Q: What does GGA-PBEsol give for Ba-site Sr (SrBa) in rhombohedral barium bismuthate (1 in 6)?
A: The computed widest band gap in the vicinity of the Fermi level is 0.230 eV and the computed E_gap (HOMO-LUMO) is 0.230 eV.

Task: estimate the WC result for the orthorhombic AgLaSrSTe2 (010) surface in #63 (21.6 Å film).
Answer: E_vac − E_VBM 3.65 eV